Simulation summary

compound & space group & case & functional & remark & result & lab value \\
\hline
cubic RbMnF3 & - & lattice parameters set to RbVF3 values & RPBE & - & net magnetic moment μ 0.00 μ_B/atom & - \\
La2ScTaO7 & Cmmm & - & DFT-r2SCAN & - & electron effective mass 1.79 m_0 & - \\
AuSbV2O7 & No. 5 & (001) biaxial strain, ε∥ = +3%, ε⊥ = 0 & DFT-PBEsol & - & average distance from each atom to its closest neighbor 1.767 Å; minimum distance from Au to its nearest neighbors 2.016 Å; longest Au–X distance (X = first-shell neighbor) 2.016 Å & - \\
Ga4HfO8 & C2/m & - & MACE-MPA-0 (machine-learned potential) & without LO-TO splitting & maximum zone-center phonon frequency (no LO-TO splitting) 749 cm⁻¹ & - \\
rock-salt EuO & - & - & PBE+U & - & max. atomic spin moment ms 6.847 μ_B & ordered moment 6.9 μB (rock salt, for Eu) \\
PrTl3 & Pm-3m & - & DFT-PBE & not the ground state & c12 30.28 GPa; c44 27.82 GPa; max. atomic spin moment ms 2.171 μ_B; Poisson's ratio (Voigt–Reuss–Hill average) 0.269; polycrystalline longitudinal elastic wave velocity vl 2.550 km/s; speed of sound (shear waves, polycrystal) 1.433 km/s & - \\
zinc-blende TaN & F-43m & - & optB86b-vdW & - & DOS at the Fermi level 0.717 states/eV per atom; average electron speed at the Fermi level 3.560 10⁵ m/s; energy difference ΔE with respect to the P-62m phase 548.6 meV/atom & - \\
MnFe2Co & No. 10 & (001)-plane biaxial strain: -2% & MEAM (force field) & - & cell volume per atom 11.4 Å³ per atom & - \\
orthorhombic BaPbO3 & - & - & DFT-r2SCAN & without LO-TO splitting & maximum zone-center phonon frequency (no LO-TO splitting) 614 cm⁻¹ & - \\
BaCuF2Cl2 & No. 166 & - & PW91+U & - & net magnetic moment μ 0.17 μ_B/atom & - \\
MgScGaO4 & No. 160 & (0001)-plane biaxial strain: +1.5% & DFT-r2SCAN & - & electron effective mass 0.44 m_0 & - \\
ordered Na0.5Li0.5Te & No. 194 & under 1.5 GPa & rSCAN & - & cell volume per atom 27.7 Å³ per atom & - \\